First-principles data

Co3IrSb4Ti4 in P-43m, cubic | GGA-PBEsol | m_h* (harmonic average over directions) 0.717 m_e | enthalpy of mixing ΔH_mix from the F-43m end members TiCoSb and TiIrSb 16.65 meV/atom